DFT results

triclinic Fe4Ta2O9 [P-1, no. 2], neutral oxygen vacancy; DFT (r2SCAN); change in net magnetic moment per vacancy 0.00 Bohr magnetons
AgMg2AlTe4 [I-42m], neutral Mg vacancy; r2SCAN+rVV10; change in net magnetic moment per vacancy 1.96 Bohr magnetons
monoclinic CsBi4Se7 [C2/m, no. 12], neutral selenium vacancy; r2SCAN+rVV10; change in net magnetic moment per vacancy 0.00 Bohr magnetons
orthorhombic Ca3Pd2Zn9 [Immm, no. 71], neutral zinc vacancy; DFT (r2SCAN); change in net magnetic moment per vacancy 0.00 Bohr magnetons
Sr8As5I [I-4], neutral Sr vacancy; r2SCAN+rVV10; change in net magnetic moment per vacancy 0.00 Bohr magnetons
Cd3ZnTe4 [P-43m], neutral Te vacancy; r2SCAN+rVV10; change in net magnetic moment per vacancy 0.00 Bohr magnetons
tetragonal Ga2GeSe [I-42d, no. 122], neutral gallium vacancy; r2SCAN+rVV10; change in net magnetic moment per vacancy 0.00 Bohr magnetons
tetragonal Zn2GaPN4 [I-4, no. 82], neutral nitrogen vacancy; DFT (r2SCAN); change in net magnetic moment per vacancy 1 Bohr magnetons
monoclinic Ag2HgGeTe2S2 [C2, no. 5], neutral silver vacancy; DFT (r2SCAN); change in net magnetic moment per vacancy 0.00 Bohr magnetons
orthorhombic ordered Sc3.5In1.5N [Cmmm, no. 65], neutral nitrogen vacancy; DFT (r2SCAN); change in net magnetic moment per vacancy 1.24 Bohr magnetons
CePt2Be2N [I4/mmm], neutral N vacancy; DFT-PBEsol; change in net magnetic moment per vacancy -0.34 Bohr magnetons
triclinic BiMnVO5 [P-1, no. 2], neutral oxygen vacancy; DFT (r2SCAN); change in net magnetic moment per vacancy 0.00 Bohr magnetons